Calculated properties

Crystal & Symmetry & Case & Method & Remark & Result \\
\hline
HfZrTi$_{2}$O$_{8}$ & #35 & under uniaxial strain of +1% in the [100] direction, other dimensions fixed & PET-MAD-S 1.6 (machine-learned potential) & - & lowest optical phonon at the zone centre (negative if imaginary) -72.85 cm⁻¹ \\
Sr2LaRuO6 & R-3 & - & GGA-PBEsol & - & largest spin moment on one atom 1.980 μB \\
Au$_{6}$CdZrSe$_{6}$ & #146 & under 4 GPa pressure & WC+SOC & - & calculated band gap 0.00 eV \\
Mo$_{3}$VS$_{8}$ & #44 & - & GFN1-xTB (tight binding) & doubtful: it relaxed to a cell whose proportions differ from the given one's by over 8% & volume 17.2 Å³ per atom \\
Cs2K2Fe3O6 & C2/m & - & PBE+U & - & volume 21.0 Å³ per atom \\
molybdenum(IV) sulfide & - & 2D form, +3% uniaxial strain along the shortest lattice vector, other dimensions fixed & GGA-PBEsol & - & mean electron mass 0.41 electron masses \\
MoW$_{3}$S$_{6}$Se$_{2}$ & #8 & under uniaxial strain of +1.6% in the [001] direction, other dimensions fixed & GFN1-xTB (tight binding) & - & hole mass (harmonic mean over directions) 1.195 m_e \\
Zr10SiAsSb6 & P-31m & +2% uniaxial strain along [0001], other dimensions held & LDA & - & density of states within about 0.4 eV of the Fermi level 0.510 states/eV per atom; energy relative to the unstrained cell 5.184 meV/atom; uniaxial stress, positive in tension 3.940 GPa \\
Mo$_{2}$SSe$_{2}$Te & #156 & +1.5% (0001) biaxial strain, out-of-plane dimension fixed & rev-vdW-DF2 & - & mean electron mass 0.66 electron masses \\
Al$_{3}$Ti$_{2}$N$_{3}$O$_{4}$ & #119 & - & GGA-PBEsol & - & density 3.653 g/cm³; mean distance to the nearest neighbour 1.919 Å; lattice constant a 3.792 Å; lattice constant c 17.88 Å; mean distance from the Al site to its first shell of neighbours 2.577 Å \\
TaVN$_{2}$ & #156 & biaxially strained by -2% in the (0001) plane & GGA-PBE & - & density of states within about 0.2 eV of the Fermi level 0.352 states/eV per atom; mean Fermi velocity 2.421 10⁵ m/s; energy relative to the unstrained cell 9.815 meV/atom; mean in-plane stress, positive in tension -6.903 GPa \\
PdNiSi$_{2}$ & #31 & - & r²SCAN & - & density of states within about 0.2 eV of the Fermi level 0.244 states/eV per atom \\
Sn2Si6C7Ge & P3m1 & +0.8% biaxial strain in the (0001) plane & GGA-PBE & doubtful & shortest distance from Ge to its first shell of neighbours 2.304 Å \\
Ni6MnSe8 & Fm-3m & - & GGA-PBE & - & density of states within about 0.4 eV of the Fermi level 0.756 states/eV per atom; spin polarisation near the Fermi level -1.24 % \\
B2 CoAl & Pm-3m & +1% biaxial strain in the (001) plane, other dimensions held & EAM (force field) & - & energy relative to the unstrained cell 2.048 meV/atom; mean in-plane stress, positive in tension 2.389 GPa \\
InAlPSb & Pmm2 & +2.4% uniaxial strain along [001] & r²SCAN & without LO-TO splitting & top optical phonon 361 cm⁻¹ \\